Calculated properties

[r2SCAN meta-GGA] amorphous InGaZnO4, In atom (bonded to 6 O at 2.13 to 2.40 Å), defect-free, quenched sample 8 (remark: such values missed their lab check, which had only other elements; a learned potential made the glass): ¹¹⁵In nuclear quadrupole coupling constant (C_Q) = 206 MHz, electric-field-gradient (EFG) asymmetry η = 0.78